Computed values

Within ωB97M-V without VV10//ωB97X-D3(BJ), gaseous LaCp2(SiH3) (name: bis(cyclopentadienyl)(silyl)lanthanum) is found to have a μ_tot of 6.06 D. gaseous MoH(CH2CHCHCH2)2(SiH3) was studied in ωB97X-D3(BJ), where its μ_tot equals 2.28 D. gaseous MoO(cyclo[NSiH2NHSiH2])(acac)2(OH) (acac: acetylacetonate) was studied in ωB97X-V, where its μ_tot equals 6.48 D. gaseous MnC16H40O8Sb2, the monomer of Mn2(C8H20O4Sb)4 (from the P-1 crystal, 1 f.u. per primitive cell) was studied in rev-vdW-DF2, where its total dipole moment μ_tot equals 0.60 D.